| compound | method | shortest nearest-neighbor distance across the interface [Å] | interface dipole barrier [eV] |
|---|---|---|---|
| cubic LuRh2(100) on cubic CaO(100) | r²SCAN+rVV10 | 2.14 | 1.90 |
| cubic Ba3SnO(110) on orthorhombic PtO2(010) | r²SCAN+rVV10 | 2.11 | -5.73 |